First-principles data

r2SCAN+rVV10 gives a single Ru adatom on Cu(100) with Mg in a quarter of its top layer (remark: not checked against measurements; the adatom is metastable, as it's lower once it enters or rearranges the surface; the added element's arrangement is assumed) a minimum activation energy for surface diffusion by hopping of 0.845 eV and an activation energy for adatom exchange with a surface atom of 0.324 eV.
RPBE gives a single B adatom on Mo(110) (remark: the same calculation in r2SCAN+rVV10 missed its lab check on barriers) a minimum activation energy for surface diffusion by hopping of 0.961 eV.
PBEsol predicts that W_1 on Ir(111) (remark: the same calculation in r2SCAN+rVV10 missed its lab check on barriers) has a minimum activation energy for surface diffusion by hopping of 0.680 eV.
rev-vdW-DF2 predicts that a single Ni adatom on Ru(0001), with a full layer of H in fcc hollows (remark: the same calculation in r2SCAN+rVV10 missed its lab check on barriers) has a minimum activation energy for surface diffusion by hopping of 0.382 eV.
PBEsol predicts that a single W adatom on W(110) with 25% of the surface-layer atoms replaced by Ge (remark: not checked against measurements; the added element's arrangement is assumed) has a minimum activation energy for surface diffusion by hopping of 1.050 eV and an activation energy for adatom exchange with a surface atom of 0.221 eV.
rev-vdW-DF2 predicts that a single B adatom on monolayer MoS2 (remark: the same calculation in r2SCAN+rVV10 missed its lab check on barriers; the adatom is metastable, as it's lower once it enters or rearranges the surface; it may sink or react before it hops) has a minimum activation energy for surface diffusion by hopping of 0.385 eV.
PBEsol predicts that Cu/Mo(2 ML)/Ta(110) (single adatom, pseudomorphic film) (remark: not checked against measurements; the added element's arrangement is assumed) has a minimum activation energy for surface diffusion by hopping of 0.327 eV.
r2SCAN+rVV10 gives Ni_1 on Co(0001) (remark: this method missed its lab check on barriers) a minimum activation energy for surface diffusion by hopping of 0.048 eV.
PBEsol gives Ir_1 on Rh(111) (remark: the same calculation in r2SCAN+rVV10 missed its lab check on barriers; functionals disagree on its spin) a minimum activation energy for surface diffusion by hopping of 0.222 eV.
PBEsol predicts that a single C adatom on Ag(111) (remark: the same calculation in r2SCAN+rVV10 missed its lab check on barriers) has a minimum activation energy for surface diffusion by hopping of 0.193 eV.
RPBE predicts that W_1 on Pt(111) (remark: the same calculation in r2SCAN+rVV10 missed its lab check on barriers) has a minimum activation energy for surface diffusion by hopping of 0.381 eV and an activation energy for adatom exchange with a surface atom of 0.863 eV.
rev-vdW-DF2 gives a single Au adatom on bare Ti-terminated TiN(111) (remark: the same calculation in r2SCAN+rVV10 missed its lab check on barriers; the program warned about an electronic state) a minimum activation energy for surface diffusion by hopping of 0.141 eV.
PBEsol predicts that a single Cu_ad on clean Al2O3(0001) (α phase) (remark: the same calculation in r2SCAN+rVV10 missed its lab check on barriers) has a minimum activation energy for surface diffusion by hopping of 0.229 eV.